DFT results

We ran DFT-HSE06 on V₄MoMn₅ (space group P4/mmm) and found that its density of states within about 0.2 eV of the Fermi level is 0.305 states/eV per atom.

We ran DFT-PBEsol on the (100) face of MgGa₂Al₂ (space group I4/mmm) (4.1 Å film) (remark: doubtful) and found that its density of states within about 0.2 eV of the Fermi level is 0.430 states/eV per atom.

We ran r2SCAN+D3(BJ)-ATM on the (001) surface of Sr2Pd2In3 (space group C2/m) (13.9 Å film) and found that its density of states within about 0.2 eV of the Fermi level is 0.559 states/eV per atom.

We ran DFT-HSE06 on the (110) face of VCu₂ (space group I4/mmm) (8.8 Å film) and found that its density of states within about 0.2 eV of the Fermi level is 0.612 states/eV per atom.

We ran MVS on the (110) face of TiPdNiGa (space group F-43m) (8.5 Å film) and found that its density of states within about 0.2 eV of the Fermi level is 0.727 states/eV per atom.

We ran MS0 on a (100)-oriented film of Ti₂Pt (about 8 Å thick, with Ag for the outermost Pt) and found that its density of states within about 0.2 eV of the Fermi level is 1.130 states/eV per atom.

We ran DFT-PBEsol on a (110)-oriented film of Ir₂CoGe₄ (about 10 Å thick (on the ordered crystal's own axes), with Si for the outermost Ge) and found that its density of states within about 0.2 eV of the Fermi level is 0.638 states/eV per atom.

We ran DFT-r2SCAN on a (001) film of Ta5Mo2 (about 14 Å thick ({310} on the underlying cubic axes)) and found that its density of states within about 0.2 eV of the Fermi level is 0.793 states/eV per atom.

When the (110) face of Nb₂RhAu₂ (space group Immm) (9.3 Å film) is calculated with r2SCAN+SOC, the density of states within about 0.2 eV of the Fermi level is 0.818 states/eV per atom.

We ran DFT-PBEsol on the (100) face of Rh₃In (space group Pmmn) (4.5 Å film) and found that its density of states within about 0.2 eV of the Fermi level is 1.159 states/eV per atom.

We ran optB88-vdW on the (110) face of CrB-type YGe (7.9 Å film) and found that its density of states within about 0.2 eV of the Fermi level is 0.883 states/eV per atom.

We ran DFT-r2SCAN on the (101) face of Sc₃Cu₂Al (space group P4/mmm) (6.1 Å film) (remark: doubtful) and found that its density of states within about 0.2 eV of the Fermi level is 0.874 states/eV per atom.